Computed values

| crystal | symmetry | case | method | result |
|---|---|---|---|---|
| B3 AlAs | - | +2.25% biaxial strain in (001), no Poisson relaxation | PBEsol+D3 | strain energy 11.38 meV per atom; mean in-plane stress σ∥ (positive = tensile) 3.431 GPa |
| RbNaSe | F-43m | - | HSE06@PBE | computed Eg 2.63 eV |
| reidite (ZrSiO4) | - | +1% biaxial strain in (001), no Poisson relaxation | GGA-PBE | average nearest-neighbor distance ⟨dNN⟩ 1.758 Å; shortest bond length from O to its first coordination sphere 1.675 Å; distance from O to its farthest first-shell neighbor 1.675 Å |
| BiSbSTe2 | - | two-dimensional structure, +1.5% equibiaxial in-plane strain | HSE06@PBE | computed Eg 1.15 eV |